When tetragonal Zr3Cu2 (I4/mmm) is calculated with r2SCAN, the PDOS(EF) of zirconium 4d orbitals per eV per atom of Zr is 0.89 and the PDOS(EF) of copper 3d orbitals per eV per atom of Cu is 0.072.
We ran r2SCAN on hexagonal La2Co2Cl (P-6m2) and found that its PDOS(EF) of lanthanum 5d orbitals per eV per atom of La is 0.71, its PDOS(EF) of lanthanum 4f orbitals per eV per atom of La is 0.066, its PDOS(EF) of cobalt 3d orbitals per eV per atom of Co is 0.60 and its PDOS(EF) of chlorine 3p orbitals per eV per atom of Cl is 0.023.
We ran r2SCAN on orthorhombic Mn5Rh6Sn (Immm) and found that its PDOS(EF) of manganese 3d orbitals per eV per atom of Mn is 0.24, its PDOS(EF) of rhodium 4d orbitals per eV per atom of Rh is 0.52, its PDOS(EF) of tin 5s orbitals per eV per atom of Sn is 0.036 and its PDOS(EF) of tin 5p orbitals per eV per atom of Sn is 0.18.
When NaAmO2 (I41/amd) is calculated with r2SCAN, the PDOS(EF) of americium 6d orbitals per eV per atom of Am is 0.036, the PDOS(EF) of americium 5f orbitals per eV per atom of Am is 1.26 and the PDOS(EF) of oxygen 2p orbitals per eV per atom of O is 0.10.
When trigonal LaY3Al8 (P3m1) is calculated with r2SCAN, the PDOS(EF) of lanthanum 5d orbitals per eV per atom of La is 0.82, the PDOS(EF) of lanthanum 4f orbitals per eV per atom of La is 0.078, the PDOS(EF) of yttrium 4d orbitals per eV per atom of Y is 0.90 and the PDOS(EF) of aluminum 3p orbitals per eV per atom of Al is 0.28.
We ran r2SCAN on monoclinic Li2Ag2Al (C2/m) and found that its PDOS(EF) of silver 4d orbitals per eV per atom of Ag is 0.075 and its PDOS(EF) of aluminum 3p orbitals per eV per atom of Al is 0.96.
When Gd3Cu4Sn4 (Immm) is calculated with r2SCAN, the PDOS(EF) of gadolinium 5d orbitals per eV per atom of Gd is 0.35, the PDOS(EF) of gadolinium 4f orbitals per eV per atom of Gd is 0.023, the PDOS(EF) of copper 3d orbitals per eV per atom of Cu is 0.068, the PDOS(EF) of tin 5s orbitals per eV per atom of Sn is 0.011 and the PDOS(EF) of tin 5p orbitals per eV per atom of Sn is 0.18.
We ran r2SCAN+rVV10 on tetragonal EuYb2SbBr3 (P4/mmm) and found that its PDOS(EF) of bromine 4p orbitals per eV per atom of Br is 0.001.
When La3Co2Zn9 (Immm) is calculated with r2SCAN, the PDOS(EF) of lanthanum 5d orbitals per eV per atom of La is 1.31, the PDOS(EF) of lanthanum 4f orbitals per eV per atom of La is 0.12, the PDOS(EF) of cobalt 3d orbitals per eV per atom of Co is 0.64 and the PDOS(EF) of zinc 3d orbitals per eV per atom of Zn is 0.012.
When tetragonal Y2AsSe (P4/mmm) is calculated with r2SCAN, the PDOS(EF) of yttrium 4d orbitals per eV per atom of Y is 0.50, the PDOS(EF) of arsenic 4s orbitals per eV per atom of As is 0.003, the PDOS(EF) of arsenic 4p orbitals per eV per atom of As is 0.084 and the PDOS(EF) of selenium 4p orbitals per eV per atom of Se is 0.061.
When tetragonal RhPtAl2 (P4/mmm) is calculated with r2SCAN, the PDOS(EF) of platinum 5d orbitals per eV per atom of Pt is 0.22, the PDOS(EF) of rhodium 4d orbitals per eV per atom of Rh is 0.66 and the PDOS(EF) of aluminum 3p orbitals per eV per atom of Al is 0.23.
We ran r2SCAN on monoclinic Sr2YZrO6 (P21/c) and found that its PDOS(EF) of strontium 4d orbitals per eV per atom of Sr is 0.061, its PDOS(EF) of yttrium 4d orbitals per eV per atom of Y is 0.037, its PDOS(EF) of zirconium 4d orbitals per eV per atom of Zr is 0.022 and its PDOS(EF) of oxygen 2p orbitals per eV per atom of O is 1.04.
When orthorhombic YPd3Ag2 (Cmmm) is calculated with r2SCAN, the PDOS(EF) of yttrium 4d orbitals per eV per atom of Y is 0.36, the PDOS(EF) of palladium 4d orbitals per eV per atom of Pd is 0.13 and the PDOS(EF) of silver 4d orbitals per eV per atom of Ag is 0.042.
We ran r2SCAN on YNi2Al3 (Cmcm) and found that its PDOS(EF) of yttrium 4d orbitals per eV per atom of Y is 0.78, its PDOS(EF) of nickel 3d orbitals per eV per atom of Ni is 0.43 and its PDOS(EF) of aluminum 3p orbitals per eV per atom of Al is 0.23.
We ran r2SCAN on tetragonal Pt2MnAl (P4/mmm) and found that its PDOS(EF) of platinum 5d orbitals per eV per atom of Pt is 0.13, its PDOS(EF) of manganese 3d orbitals per eV per atom of Mn is 0.15 and its PDOS(EF) of aluminum 3p orbitals per eV per atom of Al is 0.19.
When orthorhombic Pt13Cu3 (Amm2) is calculated with r2SCAN, the PDOS(EF) of platinum 5d orbitals per eV per atom of Pt is 1.36 and the PDOS(EF) of copper 3d orbitals per eV per atom of Cu is 0.36.
When Ti3Ir2In3 (P-62m) is calculated with r2SCAN, the PDOS(EF) of titanium 3d orbitals per eV per atom of Ti is 0.51, the PDOS(EF) of iridium 5d orbitals per eV per atom of Ir is 0.11, the PDOS(EF) of indium 5s orbitals per eV per atom of In is 0.014 and the PDOS(EF) of indium 5p orbitals per eV per atom of In is 0.12.
We ran r2SCAN on tetragonal Sr2Au3Ga4Bi (P-4m2) and found that its PDOS(EF) of strontium 4d orbitals per eV per atom of Sr is 0.36, its PDOS(EF) of gold 5d orbitals per eV per atom of Au is 0.080, its PDOS(EF) of gallium 4s orbitals per eV per atom of Ga is 0.051, its PDOS(EF) of gallium 4p orbitals per eV per atom of Ga is 0.37, its PDOS(EF) of bismuth 6s orbitals per eV per atom of Bi is 0.029 and its PDOS(EF) of bismuth 6p orbitals per eV per atom of Bi is 0.23.
We ran r2SCAN on trigonal BaCaAu2Ga2 (P-3m1) and found that its PDOS(EF) of barium 5d orbitals per eV per atom of Ba is 0.66, its PDOS(EF) of calcium 3d orbitals per eV per atom of Ca is 0.47, its PDOS(EF) of gold 5d orbitals per eV per atom of Au is 0.12, its PDOS(EF) of gallium 4s orbitals per eV per atom of Ga is 0.032 and its PDOS(EF) of gallium 4p orbitals per eV per atom of Ga is 1.26.
We ran r2SCAN on monoclinic In6GaSn2 (C2/m) and found that its PDOS(EF) of indium 5s orbitals per eV per atom of In is 0.11, its PDOS(EF) of indium 5p orbitals per eV per atom of In is 0.25, its PDOS(EF) of gallium 4s orbitals per eV per atom of Ga is 0.12, its PDOS(EF) of gallium 4p orbitals per eV per atom of Ga is 0.25, its PDOS(EF) of tin 5s orbitals per eV per atom of Sn is 0.070 and its PDOS(EF) of tin 5p orbitals per eV per atom of Sn is 0.36.
We ran r2SCAN on tetragonal Sr2Cu3GaSn4 (P-4m2) and found that its PDOS(EF) of strontium 4d orbitals per eV per atom of Sr is 0.29, its PDOS(EF) of copper 3d orbitals per eV per atom of Cu is 0.13, its PDOS(EF) of gallium 4s orbitals per eV per atom of Ga is 0.061, its PDOS(EF) of gallium 4p orbitals per eV per atom of Ga is 0.15, its PDOS(EF) of tin 5s orbitals per eV per atom of Sn is 0.059 and its PDOS(EF) of tin 5p orbitals per eV per atom of Sn is 0.50.
When Nd3Ru2Ge2 (Pbcm) is calculated with r2SCAN, the PDOS(EF) of neodymium 5d orbitals per eV per atom of Nd is 0.31, the PDOS(EF) of ruthenium 4d orbitals per eV per atom of Ru is 0.40, the PDOS(EF) of germanium 4s orbitals per eV per atom of Ge is 0.016 and the PDOS(EF) of germanium 4p orbitals per eV per atom of Ge is 0.22.
We ran r2SCAN on monoclinic Ca3RuGa3 (C2/m) and found that its PDOS(EF) of calcium 3d orbitals per eV per atom of Ca is 0.37, its PDOS(EF) of ruthenium 4d orbitals per eV per atom of Ru is 0.87, its PDOS(EF) of gallium 4s orbitals per eV per atom of Ga is 0.039 and its PDOS(EF) of gallium 4p orbitals per eV per atom of Ga is 0.53.
When orthorhombic Ca2Pd3P3 (Immm) is calculated with r2SCAN, the PDOS(EF) of calcium 3d orbitals per eV per atom of Ca is 0.15, the PDOS(EF) of palladium 4d orbitals per eV per atom of Pd is 0.25 and the PDOS(EF) of phosphorus 3p orbitals per eV per atom of P is 0.27.